We ran GGA-PBEsol on TiAl2Si (I4/mmm) and found that its bulk modulus B is 123 GPa.